{"formula": "K3Ag3P2", "sg": "R-3m", "xc": "r²SCAN+rVV10", "average volume per atom [Å^3/atom]": 26}
{"formula": "Cs4H4Pt", "sg": "Pmmm", "xc": "r²SCAN+rVV10", "average volume per atom [Å^3/atom]": 44}
{"formula": "Na6Nb3O28P6Sb", "sg": "P1", "xc": "BEEF-vdW", "mass density [g/cm^3]": 3.33}
{"formula": "Br6Pb4S", "sg": "Cm", "xc": "r²SCAN+rVV10", "computed bandgap [eV]": 2.5}
{"formula": "IrRhSc2", "sg": "Fm-3m", "xc": "phonons alone in PBEsol, at 300 K", "electron mean free path at 300 K [nm]": 47.8}
{"formula": "O3-NaO2Sc", "xc": "HSE", "computed bandgap [eV]": 5.8}
{"formula": "AlLiZn", "sg": "Imma", "case": "wavelength: 200, thickness: 10", "xc": "r²SCAN, for the best-conducting or the mean polarisation", "remark": "above a zero of ε1 at 0.80 eV that is too damped to count", "Epl of the lowest plasmon mode (best-conducting or average polarization) [eV]": 12.78}
{"formula": "Cu2Ge2Li5", "sg": "P-3m1", "xc": "r²SCAN+rVV10", "net spin moment [μB per atom]": 0.0}
{"formula": "KGeH3 (potassium germyl)", "sg": "R3m", "xc": "HSE", "computed min. direct gap [eV]": 3.78}
{"formula": "half-Heusler CoGeV", "case": "element: Ge", "xc": "r²SCAN, harmonic", "frequency of the lowest-lying optic mode at the Brillouin-zone centre (r²SCAN, imaginary taken as negative) [1/cm]": 257, "largest vibrational wavenumber at the Brillouin-zone centre (r2SCAN, LO shift omitted) [1/cm]": 300, "softest cell-doubling zone-boundary phonon in r2SCAN (imaginary frequencies given as negative) [1/cm]": 148, "softest unstable phonon frequency calculated with the r2SCAN functional (negative, or 0 if there is none) [1/cm]": 0, "maximum phonon frequency (r2SCAN) [1/cm]": 378, "mode-averaged phonon frequency ω_avg from the r2SCAN meta-GGA [1/cm]": 241}
{"formula": "antiperovskite InLa3N", "xc": "r²SCAN", "bulk resistivity at room temperature [μΩ-cm]": 40}
{"formula": "CdNSc3", "sg": "Pm-3m", "xc": "r²SCAN+rVV10", "net spin moment [μB per atom]": 0.0}
{"formula": "BiNbO4", "sg": "C2/c", "xc": "r²SCAN", "maximum eigenvalue of the hole effective-mass tensor [m0]": 5.02, "energy separation between the highest and second-highest valence bands at the VBM k-point [eV]": 0.69, "smallest splitting between the lowest and next conduction bands near the conduction band minimum [eV]": 0.39, "minimum energy spacing between the highest and second-highest valence bands near the band edge [eV]": 0.24}
{"formula": "PtO2 (platinum dioxide)", "sg": "C2/m", "case": "temperature: 300, grain: 20", "xc": "Boltzmann equation in r²SCAN", "Tr(κL)/3 at 300 K from DFT (r2SCAN) and the Boltzmann transport equation [W/mK]": 107.70, "mean relative spectral width of the phonon modes at 300 K from Boltzmann transport theory at the r²SCAN level [%]": 0.2, "relative coherence contribution to the lattice thermal conductivity at 300 K (BTE, r2SCAN) [%]": 0.0, "κL (r2SCAN, T = 300 K, grain size 20 nm) [W/mK]": 12.0}
{"formula": "LiYZn2", "sg": "Fm-3m", "xc": "GGA-PBEsol", "net spin moment [μB per atom]": 0.0}
{"formula": "La2InAlH12", "sg": "R-3", "xc": "r²SCAN", "mass density [g/cm^3]": 4.41, "decomposition energy ΔEd (compound minus competing phases) [meV atom⁻¹]": 72}
{"formula": "CaTa2O6", "sg": "Pmc21", "xc": "GGA-PBEsol", "minimum principal converse piezoelectric coefficient d with the field along the polar axis [pC/N]": -5.1, "maximum thickness-shear electromechanical coupling coefficient k² [%]": 21.4, "highest e31,f of a substrate-clamped film [C/m²]": 2.56, "maximum energy harvesting figure of merit e31,f²/ε [GPa]": 14.0}
{"formula": "CSb3Zr5", "sg": "P63/mcm", "xc": "a learned potential, Reuss's bound at 300 K, on a structure that the potential relaxed and DFT didn't", "MLIP-predicted bulk modulus (Reuss average) at 300 K [GPa]": 127.5}
{"formula": "C2CdO6Pb", "sg": "R-3", "xc": "r²SCAN", "mass density [g/cm^3]": 5.59, "decomposition energy ΔEd (compound minus competing phases) [meV atom⁻¹]": 16, "E_coh [eV per atom]": 5.10}
{"formula": "BaNa4P2", "sg": "R-3m", "xc": "r²SCAN+rVV10", "computed Kane energy at the minimum direct band gap [eV]": 6.91}
{"formula": "Ca4N2S", "sg": "Fd-3m", "xc": "r²SCAN", "decomposition energy ΔEd (compound minus competing phases) [meV atom⁻¹]": 38}
{"formula": "hexagonal AlPdY", "sg": "P-62m", "xc": "r²SCAN", "formation energy from the elements [eV per atom]": -0.9}
{"formula": "Ge2PbS3", "sg": "P21/c", "xc": "a fit to the RPA's screening (on r²SCAN's bands)", "inverse screening radius [Å⁻¹]": 1.23}
{"formula": "KPt3(CN)7", "sg": "C2", "xc": "HSE", "computed min. direct gap [eV]": 4.37, "computed Eg (with SOC) [eV]": 4.04}